Computed values

With rev-vdW-DF2, we obtain for CCF adsorbed on the Ir(111) surface (remark: this method missed its lab check) a formation energy (against CH4(g), HF(g) and H2(g)) of 3.47 eV.

With r²SCAN ΔSCF on r²SCAN+rVV10 geometries, we obtain for a Hf atom (bonded to 3 N and 5 C) of intact adsorbed HfCp(NMe2)3 on clean Mo(110) (adsorbate coverage of 0.89 per nm²) (remark: its lab check passed, but had no case like this; its calibration, in a metal, may not carry over; less sure for a transition metal in a compound) a core-level Hf 4f7/2 binding energy (from the Fermi level, calibrated to one measured line) of 15.76 eV.

Calculations on Hg$_\text{Ge}$ in germanium (Ge) (total magnetic moment 2 μB for q = 0 and 1 μB for q = -1) with HSE06 (remark: the spin is unsure; less sure for a partly filled level; depends on the cell's size; a real capture probably passes through an excited state; from an extrapolated curve; such barriers missed their lab check, and real ones can be far lower) yield a classical capture barrier from the configuration-coordinate curves (electron capture at charge 0) of 1.56 eV and a classical capture barrier from the configuration-coordinate curves (hole capture at charge -1) of 0.16 eV.

Calculations on the aqueous-phase deprotonation [Ru(C$_2$H$_7$NO)(H$_2$O)$_4$]³⁺ → [Ru(C$_2$H$_6$NO)(H$_2$O)$_4$]²⁺ + H⁺ (ligand, in any protonation state: ethanolamine) with ωB97M-V/SMD//B3LYP-D4 with no outer waters and a literature proton hydration energy (remark: this method missed its lab check; the method's mean absolute error on like measurements is 4.1 log units) yield a pKa at 25 °C of -6.9 and a standard Gibbs energy of reaction at 25 °C of -39.2 kJ/mol.

With HSE06, we obtain for interstitial Ta in diamond cubic Si (Fd-3m) (charge 0, spin 1/2, about C3v symmetry) (remark: sensitive to the k-mesh) a net spin on all the Si atoms of 0.64 electrons and a net spin on all the Ta atoms of 0.36 electrons.

With PBEsol ΔSCF on r²SCAN geometries, we obtain for the V$_\text{O}$–Hf$_\text{Si}$ complex in quartz (silica) (P3$_2$21) (charge 0, atom: Hf with 3 O at 1.90 to 1.92 Å, part of the defect) (remark: such values missed their lab check, which had only other elements; the frozen core may make Hf's shifts 10 to 20% too large) a core-level Hf 4f binding-energy shift (relative to Hf on Si's site at charge 0) of 0.09 eV.

With r2SCAN, we obtain for an O atom (bonded to 2 In and 1 Ga; 3.15 Å from the defect) at an O vacancy (charge 0; the missing O was bonded to 2 In, 1 Ga and 1 Zn; nearest metals Zn at 1.8 Å, In at 1.9 Å, In at 2.7 Å, Ga at 3.3 Å and Ga at 3.5 Å) in amorphous InGaZnO4 (cooled at 270 K/ps) (remark: not checked against measurements; a learned potential made the glass; includes a lasting rearrangement of the glass; with the core hole its sign may differ) an initial-state O 1s binding-energy shift (relative to its element's mean in the defect-free film) of -0.15 eV and an initial-state O 1s binding-energy shift (relative to the same atom without the defect) of 0.04 eV.

Calculations on vacancy-mediated vanadium diffusion on the gold sublattice in gold (Au) (path: the lowest for long-range travel) with PBEsol (remark: this method missed its lab check) yield a migration volume (positive if pressure raises the barrier) of 3.3 Å³, a slope of the migration barrier with tensile biaxial strain in the (111) plane (minimum over orientations) of -26 meV/%, a slope of the migration barrier with tensile biaxial strain in the (111) plane (maximum over orientations) of -19 meV/%, a slope of the migration barrier with tensile strain under uniaxial stress along [100] (minimum over orientations) of -60 meV/% and a slope of the migration barrier with tensile strain under uniaxial stress along [100] (maximum over orientations) of 26 meV/%.